When Mg on Al's site in hexagonal BaAl2O4 (space group P63) (site 2b at 1/3 2/3 0.8) is calculated with r²SCAN with HSE06 band edges, the photoluminescence linewidth at room temperature for recombination of a conduction-band electron with the defect in charge state 0 is 0.74 eV.
When Zn vacancy in clinopyroxene ZnSiO3 (space group C2/c) (site 4e at 0 0.77 0.25) is calculated with r²SCAN with HSE06 band edges, the photoluminescence linewidth at room temperature for recombination of a conduction-band electron with the defect in charge state -1 is 0.82 eV.
When S substituting for F in Al<sub>2</sub>Sn(BO<sub>3</sub>)<sub>2</sub>F<sub>2</sub> (space group #141) is calculated with r²SCAN with HSE06 band edges, the photoluminescence linewidth at room temperature for recombination of a conduction-band electron with the defect in charge state 0 is 0.67 eV.
We ran r²SCAN with HSE06 band edges on Cl substituting for O in MgTa<sub>2</sub>O<sub>6</sub> (space group #60) (8d site (0.08, 0.12, 0.59)) (remark: further charges may be stable) and found that its full width at half maximum of the emission band at room temperature for hole capture at charge 0 is 0.71 eV.
When Ni on Zn's site in CdZnS2 (space group Pna21) is calculated with r²SCAN with HSE06 band edges, the photoluminescence linewidth at room temperature for recombination of a conduction-band electron with the defect in charge state +1 is 0.31 eV.
When Zn substituting for Ga in MgScGaO<sub>4</sub> (space group #74) is calculated with r²SCAN with HSE06 band edges (remark: further charges may be stable), the photoluminescence linewidth at room temperature for recombination of a conduction-band electron with the defect in charge state 0 is 0.64 eV.
When a S vacancy in Er<sub>2</sub>HfS<sub>5</sub> (space group #62) (8d site (0.1, 0.04, 0.66)) is calculated with r²SCAN with HSE06 band edges (remark: further charges may be stable), the full width at half maximum of the emission band at room temperature for hole capture at charge +1 is 0.42 eV.
When As on In's site in CuAu-I ordered InGaAs2 (space group P-4m2) is calculated with r²SCAN+rVV10 with HSE06 band edges (remark: further charges may be stable), the photoluminescence linewidth at room temperature for recombination of a conduction-band electron with the defect in charge state +2 is 0.23 eV.
When the O self-interstitial in Na<sub>2</sub>BeB<sub>2</sub>O<sub>5</sub> (space group #15) is calculated with r²SCAN with HSE06 band edges, the full width at half maximum of the emission band at room temperature for hole capture at charge -2 is 0.71 eV.
When B substituting for Si in alpha-Si<sub>3</sub>N<sub>4</sub> (space group #159) (6c (0.09, 0.83, 0.29)) is calculated with DFT-HSE06 (remark: further charges may be stable), the photoluminescence linewidth at room temperature for recombination of a conduction-band electron with the defect in charge state 0 is 0.67 eV.
When a Ca-on-Zn antisite in Ca<sub>2</sub>ZnN<sub>2</sub> (space group #139) is calculated with r²SCAN with HSE06 band edges, the photoluminescence linewidth at room temperature for recombination of a conduction-band electron with the defect in charge state +1 is 0.32 eV.
We ran r²SCAN+rVV10 with HSE06 band edges on a S vacancy in rhombohedral BS and found that its full width at half maximum of the emission band at room temperature for hole capture at charge -1 is 0.49 eV.
When Al on Zn's site in Zn3BeTe4 (space group I-42m) (site 4d at 0 0.5 0.25) is calculated with r²SCAN+rVV10 with HSE06 band edges, the full width at half maximum of the emission band at room temperature for hole capture at charge -1 is 0.42 eV.
When Mn substituting for Mg in MgBeSe<sub>2</sub> (space group #122) is calculated with r²SCAN with HSE06 band edges (remark: Its formation energy is below zero at every Fermi level, so either the crystal takes up this defect in bulk, or a competing phase that would limit it isn't listed), the photoluminescence linewidth at room temperature for recombination of a conduction-band electron with the defect in charge state +1 is 0.33 eV.
When Cr substituting for Al in Ba<sub>2</sub>CaAl<sub>2</sub>As<sub>4</sub> (space group #12) is calculated with r²SCAN+rVV10 with HSE06 band edges, the full width at half maximum of the emission band at room temperature for hole capture at charge -1 is 0.22 eV.
When S on O's site in AuAsO4 (space group C2/c) (site 8f at 0.02 0.23 0.07) is calculated with r²SCAN with HSE06 band edges, the photoluminescence linewidth at room temperature for recombination of a conduction-band electron with the defect in charge state +1 is 0.38 eV.
We ran DFT-HSE06 on an interstitial H atom in 2H-WSe<sub>2</sub> and found that its full width at half maximum of the emission band at room temperature for hole capture at charge 0 is 0.37 eV.
We ran r²SCAN with HSE06 band edges on the O self-interstitial in beta-TeO<sub>3</sub> and found that its photoluminescence linewidth at room temperature for recombination of a conduction-band electron with the defect in charge state +2 is 0.63 eV.
We ran r²SCAN with HSE06 band edges on a Se-on-Hg antisite in defect chalcopyrite HgAl<sub>2</sub>Se<sub>4</sub> (space group #82) and found that its photoluminescence linewidth at room temperature for recombination of a conduction-band electron with the defect in charge state +1 is 0.37 eV.
When Co on Mg's site in MgCd3Te4 (space group P-43m) is calculated with r²SCAN+rVV10 with HSE06 band edges, the full width at half maximum of the emission band at room temperature for hole capture at charge -1 is 0.23 eV.
We ran r²SCAN with HSE06 band edges on Li substituting for Sr in ordered Sr<sub>0.75</sub>Ca<sub>0.25</sub>O (space group #65) (Wyckoff position 2a (0, 0, 0)) (remark: further charges may be stable) and found that its photoluminescence linewidth at room temperature for recombination of a conduction-band electron with the defect in charge state 0 is 0.55 eV.
When interstitial Cd in MgCdTe2 (space group R3m) is calculated with r²SCAN+rVV10 with HSE06 band edges (remark: further charges may be stable), the full width at half maximum of the emission band at room temperature for hole capture at charge +1 is 0.31 eV.
When N on O's site in TaVO5 (space group P21/c) (site 4e at 0.2 0.25 0.37) is calculated with r²SCAN with HSE06 band edges, the photoluminescence linewidth at room temperature for recombination of a conduction-band electron with the defect in charge state 0 is 0.70 eV.
We ran r²SCAN+rVV10 with HSE06 band edges on As substituting for Se in CuAlP<sub>2</sub>Se<sub>6</sub> (space group #146) (on the 9b lattice site at 0.03, 0.65, 0.98) and found that its full width at half maximum of the emission band at room temperature for hole capture at charge -1 is 0.35 eV.
When Zr substituting for Dy in KDyS<sub>2</sub> (space group #166) is calculated with r²SCAN+rVV10 with HSE06 band edges (remark: further charges may be stable), the full width at half maximum of the emission band at room temperature for hole capture at charge 0 is 0.37 eV.
When Be substituting for B in okayamalite (Ca<sub>2</sub>SiB<sub>2</sub>O<sub>7</sub>) is calculated with r²SCAN with HSE06 band edges (remark: further charges may be stable), the photoluminescence linewidth at room temperature for recombination of a conduction-band electron with the defect in charge state 0 is 0.76 eV.
We ran r²SCAN with HSE06 band edges on a Si vacancy in moissanite-6H (SiC) (Wyck. 2b, frac. coords. 1/3 2/3 0.17) and found that its photoluminescence linewidth at room temperature for recombination of a conduction-band electron with the defect in charge state +2 is 0.44 eV.
We ran r²SCAN with HSE06 band edges on a Ga-on-P antisite in GaP and found that its full width at half maximum of the emission band at room temperature for hole capture at charge -2 is 0.26 eV.
We ran r²SCAN+rVV10 with HSE06 band edges on N substituting for O in o'-P<sub>2</sub>O<sub>5</sub> (4c (0.23, 0.25, 0.01)) (remark: further charges may be stable) and found that its photoluminescence linewidth at room temperature for recombination of a conduction-band electron with the defect in charge state 0 is 0.84 eV.
When an O vacancy in MgO is calculated with DD-RSH-CAM (remark: further charges may be stable), the photoluminescence linewidth at room temperature for recombination of a conduction-band electron with the defect in charge state +2 is 0.76 eV.
When Li substituting for Ca in CaSc<sub>2</sub>O<sub>4</sub> (space group #63) is calculated with r²SCAN with HSE06 band edges, the photoluminescence linewidth at room temperature for recombination of a conduction-band electron with the defect in charge state 0 is 0.69 eV.
We ran r²SCAN with HSE06 band edges on In on Si's site in CuInSiS4 (space group I-4) (remark: further charges may be stable) and found that its photoluminescence linewidth at room temperature for recombination of a conduction-band electron with the defect in charge state 0 is 0.28 eV.